orthorhombic intermetallic BaLa₅Ag₆ [Cmmm, orthorhombic] was studied in r2SCAN, where its free-carrier plasma frequency equals 4.10 eV, its rms electron group velocity at EF equals 4.87 ×10⁵ m/s, its product of electrical resistivity ρ and carrier mean free path λ equals 14.8 ×10⁻¹⁶ Ω m², its minimum plasma frequency equals 3.60 eV, its plasma frequency along the direction where it is highest equals 4.48 eV and its product of resistivity and electron mean free path along the most favourable axis equals 12.6 ×10⁻¹⁶ Ω m².

Within r2SCAN shifted to the HSE06 gap, trigonal LiMnIO₆ [P312, trigonal] is found to have a static index of refraction (electronic only) of 2.07, a high-frequency relative permittivity of 4.27, a n at 589 nm of 2.13, a long-wavelength birefringence of 0.221, a refractive-index anisotropy at 589 nm of 0.251 and an Abbe no. of 22.

Within r2SCAN+rVV10, trigonal potassium terbium tin chloride KTbSnCl₆ [P3̄1c, trigonal] is found to have a hole effective mass in the ab plane of 17 m_0 and a c-axis hole effective mass of 34 m_0.

EuPt2H6 [P4/mmm] was studied in r2SCAN, where its g(EF) equals 0.27 per eV per atom.

Within HSE06, tetragonal cesium iron chloride Cs₃FeCl₅ [I4/mcm, tetragonal] is found to have a largest sphere-integrated Fe moment magnitude of 3.49 μB.

monoclinic AcPuN₂I [P2₁/m, monoclinic] was studied in r2SCAN+rVV10, where its E(VB) − E(VB−1) in the spin channel of the valence-band maximum equals 0.11 eV.

Within r2SCAN, CaMnSn [P4/nmm] is found to have a hole effective mass in the ab plane of 0.31 m_0 and a c-axis hole effective mass of 9.1 m_0.

monoclinic cesium uranium neptunium sulfide Cs₂UNpS₄ [P2/m, monoclinic] was studied in r2SCAN+rVV10, where its nearest-neighbour U–S distance equals 2.82 Å, its nearest-neighbour Np–S distance equals 2.83 Å and its nearest-neighbour Cs–S distance equals 3.48 Å.

orthorhombic intermetallic TaNb₁₂Ir₃ [Pmmm, orthorhombic] was studied in r2SCAN, where its interband imaginary permittivity ε″ at 3 eV equals 20 and its interband imaginary permittivity ε″ at 5 eV equals 13.

hexagonal gadolinium zinc nitride GdZn₃N₃ [P6₃/mmc, hexagonal] was studied in r2SCAN, where its E(VB) − E(VB−1) in the spin channel of the valence-band maximum equals 0.00 eV.

Within r2SCAN, monoclinic iridium aluminum silicide Ir₂Al₈Si [C2/m, monoclinic] is found to have a stiffness coefficient c11 of 297 GPa, a stiffness coefficient c12 of 86.9 GPa, a stiffness coefficient c13 of 71.1 GPa, a stiffness coefficient c22 of 198 GPa, a stiffness coefficient c23 of 93.4 GPa and a stiffness coefficient c33 of 262 GPa.

orthorhombic intermetallic Sc₃Mg₂Pd₃ [Immm, orthorhombic] was studied in r2SCAN, where its Vzz(Mg) equals -0.77 ×10²¹ V/m², its asymmetry parameter of the electric field gradient at Mg equals 0.46, its size of the Mg NMR quadrupolar coupling CQ equals 3.70 MHz and its position of the highest-frequency peak in the magnesium NQR spectrum equals 1.07 MHz.